First-principles data

Q: What does LDA give for ordered GaSe0.5S0.5 (P3m1)?
A: The calculated minimum direct band gap is 1.154 eV.